Computed values

orthorhombic Cs1 H4 K2 Li1 (Cmcm) was studied in r2SCAN meta-GGA, where its energy above hull equals 28 meV/atom, its cohesive energy equals 1.97 eV/atom and its density equals 2.13 g/cm³.